Calculated properties

Within DFT (r2SCAN), cubic CoPtSi in F-43m, #216 is found to have an enthalpy of formation of -0.5 eV per atom.

Within r2SCAN+rVV10, orthorhombic Ta4CuIrAl4 in Amm2, #38 (remark: doubtful: it includes the strain energy of another functional's geometry) is found to have an enthalpy of formation of -0.3 eV per atom.